| Formula | Case | Method | Remark | Energy relative to the polar Pca21 film [meV per formula unit] |
|---|---|---|---|---|
| tetragonal (P42/nmc) HfO2 with Gd on 6.25% of the cation sites and compensating vacancies on 1.56% of the O sites | clamped to the polar phase's (111) plane at 0% biaxial strain, in its own lowest orientation, one quasi-random Hf30Gd2O63 cell | HSE06 on r2SCAN+rVV10 geometries | the same calculation in r2SCAN+rVV10 missed its lab check; the tetragonal cell is distorted, and is tetragonal only on average | 35.2 |
| antipolar Pbca phase of ZrO2 with Be substituted on 3.12% of the cation sites and 1.56% of the O sites vacant for charge compensation | film constrained in plane to the (111) net of the polar phase, biaxially strained by -2%, own lowest-energy orientation, alloy modeled by one Zr31BeO63 SQS | DFT-LDA | not checked against measurements | -29.0 |
| Sc-doped m-HfO2 (P21/c), 12.5 cat% Sc, with 3.12% compensating O vacancies | film constrained in plane to the (001) net of the polar phase, biaxially strained by +2%, own lowest-energy orientation, alloy modeled by one Hf28Sc4O62 SQS | DFT (PBEsol) | not checked against measurements | -88.9 |
| Hf0.5Zr0.5O2 in the tetragonal P42/nmc phase with 12.5% cerium substitution on the cation sublattice | film constrained in plane to the (001) net of the polar phase, biaxially strained by -2%, own lowest-energy orientation, alloy modeled by one Hf14Zr14Ce4O64 SQS | DFT (PBEsol) | the same calculation in r2SCAN+rVV10 missed its lab check | 10.6 |
| antipolar Pbca phase of Hf0.5Zr0.5O2 | film constrained in plane to the (011) net of the polar phase, biaxially strained by 0%, own lowest-energy orientation, alloy modeled by one Hf16Zr16O64 SQS | r2SCAN+rVV10 | not checked against measurements | -16.3 |
| polar o-Hf0.5Zr0.5O2 with 3.12% of the cations replaced by Ba and 1.56% of the O sites left vacant as compensation | film constrained in plane to the (001) net of the polar phase, biaxially strained by -2%, own lowest-energy orientation, alloy modeled by one Zr16Hf15BaO63 SQS | r2SCAN+rVV10 | not checked against measurements | -22.7 |
| antipolar Pbca phase of ZrO2 with La and Ta substituted on 6.25% and 6.25% of the cation sites, respectively | film constrained in plane to the (001) net of the polar phase, biaxially strained by +2%, own lowest-energy orientation, alloy modeled by one Zr28La2Ta2O64 SQS | r2SCAN+rVV10 | not checked against measurements | -14.9 |
| tetragonal (P42/nmc) Hf0.5Zr0.5O2 with Be on 3.12% of the cation sites and compensating vacancies on 1.56% of the O sites | clamped to the polar phase's (001) plane at 0% biaxial strain, in its own lowest orientation, one quasi-random Zr16Hf15BeO63 cell | DFT-LDA | the same calculation in r2SCAN+rVV10 missed its lab check; the tetragonal cell is distorted, and is tetragonal only on average | 12.0 |
| antipolar Pbca phase of ZrO2 with Zn substituted on 3.12% of the cation sites and 1.56% of the O sites vacant for charge compensation | film constrained in plane to the (111) net of the polar phase, biaxially strained by +2%, own lowest-energy orientation, alloy modeled by one Zr31ZnO63 SQS | r2SCAN+rVV10 | not checked against measurements | 5.5 |
| polar orthorhombic (Pca21) Hf0.5Zr0.5O2 with Zn on 3.12% of the cation sites and compensating vacancies on 1.56% of the O sites | clamped to the polar phase's (111) plane at 0% biaxial strain, in its own lowest orientation, one quasi-random Zr16Hf15ZnO63 cell | DFT-LDA | not checked against measurements | 0.0 |
| antipolar Pbca phase of Hf0.5Zr0.5O2 with Sr substituted on 6.25% of the cation sites and 3.12% of the O sites vacant for charge compensation | film constrained in plane to the (111) net of the polar phase, biaxially strained by +2%, own lowest-energy orientation, alloy modeled by one Hf15Zr15Sr2O62 SQS | DFT (PBEsol) | not checked against measurements | -7.1 |
| polar o-HfO2 with 6.25% of the cations replaced by Y and 1.56% of the O sites left vacant as compensation | film constrained in plane to the (001) net of the polar phase, biaxially strained by +2%, own lowest-energy orientation, alloy modeled by one Hf30Y2O63 SQS | DFT (PBEsol) | not checked against measurements | -14.4 |
| polar o-HfO2 with 12.5% of the cations replaced by Ce | film constrained in plane to the (001) net of the polar phase, biaxially strained by -2%, own lowest-energy orientation, alloy modeled by one Hf28Ce4O64 SQS | r2SCAN meta-GGA | not checked against measurements | -23.6 |
| P21/c monoclinic phase of HfO2 with Ti dopants occupying 6.25% of cation sites | film constrained in plane to the (111) net of the polar phase, biaxially strained by -2%, own lowest-energy orientation, alloy modeled by one Hf30Ti2O64 SQS | DFT-LDA | not checked against measurements; the monoclinic phase is strongly distorted | 9.8 |
| tetragonal (P42/nmc) ZrO2 with Sc on 12.5% of the cation sites and compensating vacancies on 3.12% of the O sites | clamped to the polar phase's (001) plane at -2% biaxial strain, in its own lowest orientation, one quasi-random Zr28Sc4O62 cell | r2SCAN meta-GGA | the same calculation in r2SCAN+rVV10 missed its lab check; the polar phase is strongly distorted | -20.0 |
| polar o-HfO2 with 6.25% of the cations replaced by La and 1.56% of the O sites left vacant as compensation | film constrained in plane to the (001) net of the polar phase, biaxially strained by +3%, own lowest-energy orientation, alloy modeled by one Hf30La2O63 SQS | DFT (PBEsol) | not checked against measurements | -24.8 |